Computed values

BaNa2SnS2Se2 in C2 by vdW-DF3-opt1 (remark: doubtful: it includes the strain energy of another functional's geometry) -> formation energy -1.2 eV per atom
ordered Sn0.125Ge0.125Si0.75 in P-42m, No. 111, +2.4% biaxial strain parallel to (001) by PET-OMAD-S (machine-learned potential) -> energy relative to the unstrained cell 8.918 meV/atom, mean in-plane stress, positive in tension 2.628 GPa
RbMg4PAs2 in P4/mmm, No. 123 by r2SCAN -> hole mass (harmonic mean over directions) 0.743 m_e
PbGeP2 in I-42d, No. 122, lattice fixed to that of CdGeP2 by rev-vdW-DF2 (remark: without LO-TO splitting) -> highest zone-center phonon frequency 407 cm⁻¹
β-Nb2C in P-31m by MACE-MPA-0 (machine-learned potential) -> volume 14 Å³ per atom
Cd8SeTe7 in P-4m2 by r2SCAN -> lowest optical phonon at the zone centre (negative if imaginary) 33.01 cm⁻¹, mean lattice thermal conductivity at 300 K 4.604 W/(m K), lattice thermal conductivity across the c axis at 300 K 4.594 W/(m K), lattice thermal conductivity along the c axis at 300 K 4.622 W/(m K), mean lattice thermal conductivity at 300 K with a single isotope of each element 4.658 W/(m K)
LaYV2O8 in I-4m2 by PET-OMat-S (machine-learned potential) -> transverse speed of sound in a polycrystal 3.034 km/s, elastic Debye temperature 414.4 K
LaAuO2 in R-3m, No. 166 by HSE06 -> calculated band gap 3.8 eV